Calculated properties

| compound | space group | functional | result |
|---|---|---|---|
| KBaSb | P6_3/mmc | DFT (r2SCAN) | mass density 4.22 g/cc; E_compound − E_competing phases -51 meV atom⁻¹; cohesive energy E_c 2.83 eV/atom |
| AcAlGe | P-6m2 | DFT (r2SCAN) | mass density 7.00 g/cc; E_compound − E_competing phases 7 meV atom⁻¹; cohesive energy E_c 4.37 eV/atom; D(E_F) 0.22 per eV per atom |
| NaLu2TaO6 | P2_1 | r2SCAN+rVV10 | mass density 8.80 g/cc; E_compound − E_competing phases -4 meV atom⁻¹; cohesive energy E_c 7.00 eV/atom |
| BaZn2GeAs | I4mm | r2SCAN+rVV10 | mass density 6.10 g/cc; E_compound − E_competing phases 99 meV atom⁻¹; cohesive energy E_c 3.10 eV/atom; D(E_F) 0.28 per eV per atom |